Simulation summary

When MnRh2Ir (P4/mmm) is calculated with r²SCAN, the plasma frequency is 5.01 eV, the rms Fermi velocity is 3.74 ×10⁵ m/s, the resistivity times mean free path is 7.97 ×10⁻¹⁶ Ω m², the lowest plasma frequency is 4.57 eV, the highest plasma frequency is 5.21 eV and the resistivity times mean free path along best axis is 7.48 ×10⁻¹⁶ Ω m². When Ta2WMn (Fm-3m) is calculated with r²SCAN, the plasma frequency is 5.47 eV, the rms Fermi velocity is 6.00 ×10⁵ m/s, the resistivity times mean free path is 11.4 ×10⁻¹⁶ Ω m² and the spin polarisation of current is -56 %. We ran r²SCAN+rVV10 on Ba4PtSBr2 (P2/m) and found that its plasma frequency is 1.56 eV, its rms Fermi velocity is 2.98 ×10⁵ m/s, its resistivity times mean free path is 64.5 ×10⁻¹⁶ Ω m², its lowest plasma frequency is 0.58 eV, its highest plasma frequency is 2.39 eV and its resistivity times mean free path along best axis is 29.0 ×10⁻¹⁶ Ω m². We ran r²SCAN on Mg2VRh3 (P4/mmm) and found that its plasma frequency is 3.01 eV, its rms Fermi velocity is 2.70 ×10⁵ m/s, its resistivity times mean free path is 17.2 ×10⁻¹⁶ Ω m², its lowest plasma frequency is 2.19 eV, its highest plasma frequency is 3.35 eV and its resistivity times mean free path along best axis is 13.8 ×10⁻¹⁶ Ω m². When YFe2Ga (Pmma) is calculated with r²SCAN, the plasma frequency is 3.58 eV, the rms Fermi velocity is 3.88 ×10⁵ m/s, the resistivity times mean free path is 17.7 ×10⁻¹⁶ Ω m², the lowest plasma frequency is 3.22 eV, the highest plasma frequency is 3.97 eV and the resistivity times mean free path along best axis is 15.5 ×10⁻¹⁶ Ω m². When Zr2Co3Ge4 (Cmce) is calculated with r²SCAN, the plasma frequency is 2.24 eV, the rms Fermi velocity is 2.31 ×10⁵ m/s, the resistivity times mean free path is 25.3 ×10⁻¹⁶ Ω m², the lowest plasma frequency is 1.92 eV, the highest plasma frequency is 2.68 eV and the resistivity times mean free path along best axis is 17.4 ×10⁻¹⁶ Ω m². When Ag3PdF8 (R-3m) is calculated with r²SCAN, the plasma frequency is 1.26 eV, the rms Fermi velocity is 1.48 ×10⁵ m/s, the resistivity times mean free path is 48.3 ×10⁻¹⁶ Ω m², the lowest plasma frequency is 1.12 eV, the highest plasma frequency is 1.33 eV and the resistivity times mean free path along best axis is 46.9 ×10⁻¹⁶ Ω m². We ran r²SCAN on Y2SnGe2 (P4/mbm) and found that its plasma frequency is 3.61 eV, its rms Fermi velocity is 5.33 ×10⁵ m/s, its resistivity times mean free path is 22.1 ×10⁻¹⁶ Ω m², its lowest plasma frequency is 3.31 eV, its highest plasma frequency is 3.74 eV and its resistivity times mean free path along best axis is 21.3 ×10⁻¹⁶ Ω m².